| crystal | space group | system | theory | calculated maximum gap around the Fermi energy [eV] | calculated energy gap between occupied and unoccupied states [eV] | observed |
|---|---|---|---|---|---|---|
| delafossite YCuO2 | R-3m | Ti substituting for Y, 1 in 7 | MVS | 2.278 | 0.270 | undoped YCuO2 (phase not stated): optical gap = 3.5 eV |
| tetragonal AgZn<sub>2</sub>AlTe<sub>4</sub> | I-42m | Pt replacing Ag, site fraction 1/4 | HSE06 | 1.294 | 0.000 | - |